Simulation summary

Q: What does HSE06 give for Mg2TiO4 (space group Pbam)?
A: The computed maximum gap around the Fermi energy is 4.241 eV and the computed HOMO-LUMO gap is 4.241 eV.

Q: What does LDA give for Sc3AsS2 (space group Immm, orthorhombic)?
A: The DOS within ~0.4 eV of EF is 0.462 states/eV per atom.